At the B3LYP-D4/C-PCM with no outer waters level, the neutral complex [WO2(C6H5O3)(OH)(H2O)] in water (distorted octahedral, singlet, ligand bound by 1 carbonyl O and 1 phenolic O; ligand, in any protonation state: maltolate) shows a bond length from W to the ligand's phenolic O of 2.020 Å, a bond length from W to the ligand's carbonyl O of 2.220 Å, a shortest bond length from W to oxo of 1.736 Å, a longest bond length from W to oxo of 1.741 Å, a W–O(hydroxide) bond distance of 1.919 angstrom and a W–OH2 bond length of 2.408 angstrom.